Simulation summary

PET-OMat-S (machine-learned potential) predicts that CoPdSi (P4/nmm) has a lowest ω_opt(Γ) (< 0 if imaginary) of 112.4 cm^-1.

PBEsol gives ZrIr2Si (Cmcm) a lowest ω_opt(Γ) (< 0 if imaginary) of 89.25 cm^-1.

PET-OMat-S (machine-learned potential) predicts that Y5CuTe4 (I4/m) has a lowest ω_opt(Γ) (< 0 if imaginary) of 50.87 cm^-1.

PET-OMAD-S (machine-learned potential) predicts that BaMg2Bi2 (I4/mmm) has a lowest ω_opt(Γ) (< 0 if imaginary) of 54.98 cm^-1.

PET-MAD-S 1.6+D3(BJ) (machine-learned potential) predicts that Al3B5N5P3 (Cm) has a lowest ω_opt(Γ) (< 0 if imaginary) of 79.47 cm^-1.

EAM (force field) predicts that NiAgCu2 (R3m) has a lowest ω_opt(Γ) (< 0 if imaginary) of 53.56 cm^-1.

PBEsol gives Ti4GaC2Se (P-6m2) a lowest ω_opt(Γ) (< 0 if imaginary) of 101.0 cm^-1.

PET-OMAD-S (machine-learned potential) gives CaIrSn3 (I4mm) a lowest ω_opt(Γ) (< 0 if imaginary) of 38.82 cm^-1.

PBEsol gives CdHg4SSe4 (I-4m2) a lowest ω_opt(Γ) (< 0 if imaginary) of 19.41 cm^-1.

MEAM (force field) gives Pd3Cu7 (C2/m) a lowest ω_opt(Γ) (< 0 if imaginary) of 82.81 cm^-1.

PBEsol gives CaInF6 (Fm-3m) a lowest ω_opt(Γ) (< 0 if imaginary) of 34.89 cm^-1.

PBEsol predicts that TaAlN2 (P3m1) has a lowest ω_opt(Γ) (< 0 if imaginary) of 151.2 cm^-1.